Computed values

polar orthorhombic (Pca21) Hf0.5Zr0.5O2 with Gd on 12.5% of the cation sites and Nb on 12.5% of the cation sites, stress-free, one quasi-random Hf12Zr12Gd4Nb4O64 cell, uniform polarization reversal through the tetragonal structure by DFT-LDA (remark: the same calculation in r2SCAN+rVV10 missed its lab check; real films switch at far lower fields) → forward intrinsic coercive field (maximum-slope estimate from the switching path) 8.3 MV/cm, Ec (intrinsic, max. path slope, backward) 9.5 MV/cm
Pca2₁ ZrO2 with 6.25% Sb on cation sites, compensated by vacancies on 1.56% of O sites, fully relaxed at zero stress, one Zr30Sb2O63 special quasirandom structure, uniform switching path that exchanges the polar and spacer layers by r2SCAN meta-GGA (remark: the same calculation in r2SCAN+rVV10 missed its lab check; real films switch at far lower fields) → forward intrinsic coercive field (maximum-slope estimate from the switching path) 11.0 MV/cm, Ec (intrinsic, max. path slope, backward) 8.4 MV/cm